Computed values

At the SevenNet-0 (machine-learned potential) level, ScNi5Ga7 (space group Imm2) shows a formation energy from the elements of -0.45 eV per atom.
According to HSE06, a (100)-oriented NbW2Mo4 surface (space group Fmmm) (4.7 Å slab) has a work function φ of 3.87 eV.
At the optB88-vdW level, a (110)-oriented NbNi surface (space group P4/mmm) (9.6 Å slab) shows an electronic density of states near the Fermi level (within about 0.2 eV) of 1.080 states/eV per atom.
According to SevenNet-0 (machine-learned potential), SrHOBr (space group P63mc) has a C44 of 8.98 GPa, a ν (Hill average) of 0.313, a longitudinal wave velocity of the polycrystalline aggregate of 3.688 km/s, a polycrystalline transverse sound velocity of 1.925 km/s and a Debye temperature Θ_D from the average sound velocity of 232.5 K.